Compound & Symmetry & Case & Method & Result & expt. \\
\hline
orthorhombic CaCl2 & Pnnm & (001) surface, 6.2 Å film & optB88-vdW & E$_{surf}$ 0.6 J/m2 & - \\
NbHfO4 & #115 & V_Nb[0] defect, supercell of 24 atoms & DFT (PBE) & density of states within about 0.4 eV of the Fermi energy 0.252 states/eV per atom & - \\
Sc3In2N5 & C2/m & - & DFT (PBEsol) & arithmetic mean of the Voigt and Reuss shear moduli 120.9 GPa; Hill-averaged Young's modulus 301.4 GPa; polycrystalline Poisson's ratio ν (Hill average) 0.247; polycrystalline longitudinal sound velocity 7.641 km s⁻¹; v$_{t}$ (polycrystal) 4.430 km s⁻¹ & - \\
FeNiB$_{2}$ & Pmn2$_{1}$ & (0 1 0) surface, 10.2 Å film & DFT (PBEsol) & mean nearest-neighbour (NN) spacing 1.942 Å; extent of the slab's atomic coordinates along the surface normal 9.101 Å; minimum atomic pair distance r$_{min}$ 1.807 Å & - \\
W$_{3}$MoSi$_{8}$ & Cmmm & (0 1 0) surface, 7.9 Å film & DFT-LDA & density of states within about 0.2 eV of the Fermi energy 0.571 states/eV per atom & - \\
CrOCl & Pmmn & sheet, 2 layers & LDA+U & maximum site-projected spin moment 3.015 Bohr magnetons & - \\
WC-type MoN & P-6m2 & (11-20) surface, 7.2 Å film & DFT (PBE) & electron work function 4.3 eV & MoN (phase not stated): work function = 5.33 eV (capacitor top electrode material) \\
AuAg & R$\bar{3}$m & neutral Au on the Ag site, 32-atom cell, Au-rich & DFT (PBE) & defect formation energy -0.1 eV & - \\
NaZnSb (sodium zinc antimonide) & - & (100) film, about 11 Å thick & DFT (PBEsol) & electron work function 3.6 eV & - \\
CdI2-type magnesium iodide & - & sheet, 2 layers & LDA+SOC & ionization energy 6.2 eV & - \\
Ti$_{2}$CoIrSb$_{2}$ & P$\bar{4}$m2 & - & HSE06 hybrid DFT & calculated band gap 1.1 eV & - \\
PtAuSn8 & C222 & - & SevenNet-0 (machine-learned potential) & frequency of the lowest Γ-point optical mode (negative values denote imaginary frequencies) 21.47 1/cm & - \\